Computed values

Formula & Space group & System & Method & Remark & Result \\
\hline
a-TiO$_{2}$ (4.1 OH/nm²) & - & reaction HfCp2Me2 → Hf(C5H5)2Me* + Me* (HfCp2Me2 = bis(cyclopentadienyl)dimethylhafnium), in-plane cell area 1.46 nm² & r2SCAN+rVV10 & one patch of a glass that a learned potential made & length of the new Hf-O bond in the product 2.07 Å; length of the new C-Ti bond in the product 2.08 Å \\
vanadium disilicide (VSi$_{2}$) & P6$_{2}$22 & H hopping between interstitial positions, direction of most rapid transport [001], excluding tunnelling effects & PBEsol + harmonic transition-state theory on rescaled r2SCAN geometries and vibrations & not checked against measurements & common logarithm of the diffusion constant in m² s⁻¹ at 100 °C -11.3; common logarithm of the diffusion constant in m² s⁻¹ at 400 °C -9.1; common logarithm of the diffusion constant in m² s⁻¹ at 800 °C -8.1; apparent activation energy of the diffusion coefficient at 400 °C 0.37 eV; log10 of the diffusion pre-exponential factor D$_{0}$ (m²/s) at 400 °C -6.3 \\
zinc-blende GaAs & F-43m & Zn on Ga's site, charge -1, no free-carrier scattering & HSE06 (partly with r2SCAN force constants) + T-matrix and Boltzmann transport & the same calculation in r2SCAN missed its lab check on dopants that give free carriers; the defect's scattering is probably a little low; the change in the bonds probably reaches beyond the atoms calculated & phononic thermal conductivity at 300 K with 1 × 10¹⁷ defects per cubic centimeter 46.2 W/(m K); phonon heat conductivity for 1 × 10¹⁸ defects per cubic centimetre at 300 K 46.1 W/(m K); lattice thermal conductivity (LTC) with 1 × 10^19 defects/cm^3 at T = 300 K 45.5 W/(m K); κ$_{latt}$(300 K) at a defect concentration of 1×10²⁰ cm⁻³ 40.8 W/(m K); κ$_{lat}$(300 K) at a defect concentration of 1×10²¹ cm⁻³ 26.6 W/(m K) \\
layered hexagonal Al$_{0.75}$Sc$_{0.25}$N kept flat, O substituting on 12.5% of the anion sites, with vacancies on 4.17% of the cation sites compensating & - & unstressed, disorder represented by a single Al$_{34}$Sc$_{12}$N$_{42}$O$_{6}$ quasirandom cell & r2SCAN+rVV10 & - & unit-cell volume per cation site 21.13 Å3; axial ratio 1.240 \\
amorphous gallium-zinc oxide (1:1 Ga:Zn) & - & O vacancy holding two H (charge +1; as two H on metals; the missing O was bonded to 2 Ga and 1 Zn; nearest metals Ga at 2.0 Å, Zn at 2.0 Å, Ga at 2.4 Å, Zn at 3.1 Å and Ga at 3.2 Å) & HSE & not checked against measurements; a learned potential made the glass; the structure isn't a minimum in HSE06 & energy of charge state q minus the mean energy of states q−1 and q+1 (q is never stable when positive) 1.99 eV \\
the reaction Al(CH3)3F* → Al(CH3)3* + F* on Al/Ir-terminated IrAl(110) & - & - & r2SCAN+rVV10//rev-vdW-DF2 & the same calculation in rev-vdW-DF2 missed its lab check & E$_{a}$ from the adsorbed reactant 1.79 eV \\
gaseous CH2FI & - & name: fluoroiodomethane & CCSD(T)//ωB97X-D3(BJ) & - & vertical ionization energy 9.81 eV; adiabatic ionization energy 9.70 eV \\
reaction 7 CoSi2(s) + Co(CO)4(g) → 8 CoSi(s) + 2 SiO2(s) + 4 SiC(s) & - & - & r2SCAN+rVV10//rev-vdW-DF2 & this method missed its lab check, putting depositions too far uphill & ΔE$_{elec}$ of reaction -15.42 eV; reaction free energy at 200 °C with each gas at 1 bar -13.38 eV; reaction free energy at 300 °C with each gas at 1 bar -12.98 eV; reaction free energy at 400 °C with each gas at 1 bar -12.57 eV \\
InGaZnO4 & P2/m & interstitial Li, with its cations ordered, in the lowest form on its migration path & GGA-PBEsol & a rival form or path lies close; not checked against measurements & P$_{min}$ (q = +1, E$_{F}$ at VBM), lowest principal value of the elastic dipole tensor P$_{ij}$ (P > 0 for expansion) 2.9 eV; elastic dipole P$_{mid}$ (intermediate eigenvalue, positive for outward expansion of the crystal), charge +1, E$_{F}$ = VBM 4.7 eV; largest eigenvalue of the defect force-dipole tensor at charge +1, with the Fermi level at the valence band edge (positive when the defect expands the lattice) 9.7 eV \\
amorphous phase of In-Ga-Zn-O with 1:3:6 cation stoichiometry & - & Ga atom (bonded to 4 O at 1.82 to 1.91 Å), sample 1, generated by quenching, no defect introduced & r²SCAN & such values missed their lab check; a learned potential made the glass & ⁷¹Ga quadrupole coupling C_Q (eQV_zz/h) 11.8 MHz; quadrupolar asymmetry 0.67 \\
amorphous indium-zinc oxide (1:5 In:Zn) & - & In atom (bonded to 5 O; 3.39 Å from the defect) at an O vacancy holding one H (charge +1; as H on metal; the missing O was bonded to 3 In; nearest metals In at 2.1 Å, In at 2.2 Å, In at 2.9 Å, In at 3.5 Å and Zn at 3.6 Å) & LAK on r2SCAN geometries & such values missed their lab check, which had only other elements; a learned potential made the glass & ¹¹⁵In quadrupolar coupling constant C_Q 244 MHz \\
a-BN (sp²) & - & one NH3 molecule, at one supercell's bottleneck, ringed by 8 B and 8 N atoms and centred 2.24 Å from the nearest atom of the empty host, with a closest H–N contact of 2.07 Å & r2SCAN+rVV10 & not checked against measurements; the glass is a bond-switching model; for the intact gas, which may also react with the glass; a lower path may be missing & permeation activation energy E$_{P}$ (maximum along the most favorable pathway through the glass, measured from the free gas) 1.40 eV; migration energy E$_{m}$ (deepest site to the peak of the lowest-barrier path across the glass) 2.66 eV; zero-point energy correction to the permeation barrier 0.14 eV \\
amorphous phase of In-Ga-Zn-O with 5:1:6 cation stoichiometry & - & O atom (bonded to 1 In and 3 Zn; 2.57 Å from the defect) at interstitial H (charge -1; as H on metal; nearest metals In at 1.9 Å, In at 1.9 Å, In at 2.8 Å, Zn at 3.0 Å and Zn at 3.2 Å) & LAK on r2SCAN geometries & such values missed their lab check; a learned potential made the glass; usually not the lowest form at this charge & ¹⁷O quadrupole coupling constant (C_Q) 1.90 MHz \\
silicon (Si) & Fd$\bar{3}$m & ordered alloy formed by replacing 1 out of every 16 Si atoms with Al, cell formula Si$_{15}$Al, SG F$\bar{4}$3m, charge 0 & RPBE & - & mean lattice parameter ⟨a⟩ (host-cell basis) 5.531 Å \\
V_O defect in the interface region of a-HfO$_{2}$ on a-InGa$_{3}$Zn$_{2}$O$_{8}$ & - & site in the amorphous InGa$_{3}$Zn$_{2}$O$_{8}$ film, 1.4 Å off interface 1, bonds to 2 gallium and 1 hafnium & HSE & one site in one model; shallow levels aren't counted; includes a wider rearrangement of the stack; a lower structure may be missing & stable charge state q for any E$_{F}$ in the a-InGa$_{3}$Zn$_{2}$O$_{8}$ gap 2 e \\
wurtzite-structure ZnO with 50% of its cation sites occupied by Mg & - & (0001) thin film under -2% biaxial strain, one quasirandom Zn$_{24}$Mg$_{24}$O$_{48}$ supercell & LDA & not checked against measurements & cell length a 3.151 Å; cell length c 5.203 Å \\
WSi2 & I4/mmm & randomly placed W vacancies, 3.2 per 100 lattice sites, or 10% of the W sites, atoms at rest, averaged over directions & r2SCAN + Kubo-Greenwood on PBEsol geometries & not checked against measurements; over 15% unsure, as the sampled cells differ; the extrapolation to zero broadening is over 20% unsure; the cells have too few levels near the Fermi level for a sure extrapolation; the true value may be far higher, owing to localization; the host has few or slow carriers, so it may be off severalfold & electrical resistivity in the T → 0 limit 340 μΩ·cm; ratio of residual resistivity ρ$_{0}$ to defect content 110 μΩ cm per % of sites \\
pseudomorphic Mo film on Al(110) & - & 3 ML & r2SCAN+rVV10 & - & Φ 4.13 eV; minimum first-layer–substrate Al distance 2.73 Å; magnitude of the topmost atomic layer's Hirshfeld magnetic moment per atom (spin only) 0.00 Bohr magnetons; top-layer d-band centroid relative to the Fermi energy -0.07 eV \\
HZO (HfZrO$_{4}$) & Pc & O vacancy, on the O sublattice with 2 Hf and 2 Zr neighbours, average bond length 2.19 Å, total magnetization 0 μB for q = 0 and 1 μB for q = -1, in a metastable structure at q = 0 & HSE & from an extrapolated curve; such barriers missed their lab check, and real ones can be far lower & classical electron-capture energy barrier from the crossing of the configuration-coordinate curves, initial charge 0 0.02 eV; E$_{b}$ (Marcus), electron capture, q = 0 0.02 eV \\
AlCl3 on the (110) surface of molybdenum & - & - & rev-vdW-DF2 & this method missed its lab check; some starts fell apart, so it may be short-lived & adsorption energy E$_{ads}$ (negative = bound) -2.45 eV; formation energy relative to Al(s), HCl(g) and H$_{2}$(g) -5.46 eV \\
splitting of SiICH$_{2}$CHCH$_{2}$* into CH$_{2}$CHCH$_{2}$* + SiI* on the mixed nickel/silicon-terminated NiSi(111) surface & - & - & harmonic transition-state theory on optB88-vdW//rev-vdW-DF2 & the same calculation in rev-vdW-DF2 missed its lab check on barriers; the surface itself rearranges & log₁₀ of the forward rate constant k$_{f}$ (s⁻¹) at 200 °C 4.2; log₁₀ of the forward rate constant k$_{f}$ (s⁻¹) at 300 °C 5.9; log₁₀ of the forward rate constant k$_{f}$ (s⁻¹) at 400 °C 7.2 \\
monoclinic Hf$_{0.5}$Zr$_{0.5}$O$_{2}$ of space group P21/c doped with La (3.12% of cation sites) and Sc (3.12% of cation sites), compensated by vacancies on 1.56% of O sites & - & unstressed, disorder represented by a single Hf$_{15}$Zr$_{15}$LaScO$_{63}$ quasirandom cell & r2SCAN+rVV10 & not checked against measurements & VRH bulk modulus 173 GPa; modulus of rigidity (Hill average) 93 GPa \\
gamma-indium monoselenide & - & H at an interstitial site, at the chemical-potential limit giving the lowest formation energy, Δμ(H) = -0.71 eV (elemental reference) & r2SCAN+rVV10 with HSE06 band edges & a lower state may be missing; not checked against measurements & formation energy E$_{f}$ of the defect with charge +1 for a Fermi level at the top of the valence band 1.07 eV; formation energy E$_{f}$ of the defect with charge 0 for a Fermi level at the top of the valence band 2.19 eV; formation energy E$_{f}$ of the defect with charge -1 for a Fermi level at the top of the valence band 2.55 eV; E$_{form}$ (E$_{F}$ at midgap) 1.65 eV \\
reaction SiHCl* → SiH* + Cl* on Si-terminated ZrSi2(021) (axes c < a < b) & - & - & harmonic transition-state theory on rev-vdW-DF2 & this method missed its lab check on barriers & log₁₀ of the forward rate constant k$_{f}$ (s⁻¹) at 200 °C 8.9; log₁₀ of the forward rate constant k$_{f}$ (s⁻¹) at 300 °C 9.5; log₁₀ of the forward rate constant k$_{f}$ (s⁻¹) at 400 °C 10.0; log10 of the reverse rate coefficient in s⁻¹ per surface site at 300 °C, for unit coverages of the reacting species 2.7 \\